DFT results

Calculations on PdIn (Cmcm) with GGA-PBEsol yield a bulk modulus of 107 GPa. Calculations on La<sub>2</sub>Au<sub>6</sub>Si (P-3m1) with GGA-PBEsol yield a bulk modulus of 112 GPa. Calculations on CoPtPd<sub>2</sub> (Pmm2) with EAM (force field) yield a bulk modulus of 243 GPa. Calculations on Ir2Co2NiAl5 (C2/m) with PET-OMat-S (machine-learned potential) yield a bulk modulus of 186 GPa.